First-principles data

Compound  Symmetry  Case  Functional  Remark  Result  expt.
L12 Fe3Ga  -  -  DFT-PBE  -  density of states within about 0.2 eV of the Fermi energy 0.416 states/eV per atom; mean Fermi velocity ⟨v_F⟩ 2.908 10⁵ m/s; max. atomic spin moment m_s 2.414 μ_B  Fe3Ga (Fm-3m): ordered moment 1.5 μB (for Fe, 298 K, site A)
MnFe2CoB2  Cm, #8  -1.6% biaxial strain in the (001) plane  DFT-PBE  -  density of states within about 0.2 eV of the Fermi energy 0.718 states/eV per atom; spin polarization around the Fermi energy -4.30 %; max. atomic spin moment m_s 1.795 μ_B; E_strain 7.104 meV atom⁻¹; average in-plane normal stress (+ tensile, − compressive) -8.303 GPa  -
ZrTaNb2N4  Pmm2  -3% biaxial strain in the (001) plane  DFT-PBEsol  -  density of states within about 0.2 eV of the Fermi energy 0.298 states/eV per atom; E_strain 42.23 meV atom⁻¹; average in-plane normal stress (+ tensile, − compressive) -21.94 GPa  -
MnCoPb  F-43m, #216  -  DFT-PBEsol  -  density of states within about 0.2 eV of the Fermi energy 0.973 states/eV per atom; mean Fermi velocity ⟨v_F⟩ 2.731 10⁵ m/s; spin polarization around the Fermi energy -49.09 %; max. atomic spin moment m_s 3.393 μ_B  -
Sr2N  R-3m, #166  -  TPSS  -  density of states within about 0.2 eV of the Fermi energy 0.323 states/eV per atom; mean Fermi velocity ⟨v_F⟩ 4.636 10⁵ m/s  -
Ir2Au2Ga3Sn3  Pm  -  DFT-r2SCAN  -  density of states within about 0.2 eV of the Fermi energy 0.258 states/eV per atom  -
AuCu3-type LaPd3  -  -1% biaxial strain in the (001) plane  DFT-PBEsol  doubtful  density of states within about 0.2 eV of the Fermi energy 0.240 states/eV per atom  -
α-Ti2O3  -  -  DFT (LDA)  -  density of states within about 0.2 eV of the Fermi energy 0.536 states/eV per atom  -
HfZr2CrN4  C2/m, #12  -  DFT-r2SCAN  -  density of states within about 0.2 eV of the Fermi energy 0.328 states/eV per atom; spin polarization around the Fermi energy 8.31 %; max. atomic spin moment m_s 2.582 μ_B  -
LaNi2Ge2  I4/mmm  -  DFT-PBEsol  -  density of states within about 0.2 eV of the Fermi energy 0.823 states/eV per atom  -
TiTaIr4  F-43m, #216  -  rSCAN  -  density of states within about 0.2 eV of the Fermi energy 1.292 states/eV per atom  -
RuCoH3  Cmcm, #63  -  optB86b-vdW  -  density of states within about 0.2 eV of the Fermi energy 0.735 states/eV per atom; spin polarization around the Fermi energy -60.65 %; max. atomic spin moment m_s 1.394 μ_B  -
Hf2Rh  I4/mcm, #140  -  DFT-PBEsol  -  density of states within about 0.2 eV of the Fermi energy 1.301 states/eV per atom  -
NbP  P63/mmc  -  DFT-r2SCAN  -  density of states within about 0.2 eV of the Fermi energy 0.644 states/eV per atom; mean Fermi velocity ⟨v_F⟩ 3.721 10⁵ m/s  -
InGaP2  Pmmn, #59  -  DFT-PBEsol  -  density of states within about 0.2 eV of the Fermi energy 0.475 states/eV per atom  -
HfTaN2  P-3m1  -  DFT-r2SCAN  -  density of states within about 0.2 eV of the Fermi energy 0.397 states/eV per atom; mean Fermi velocity ⟨v_F⟩ 5.049 10⁵ m/s  -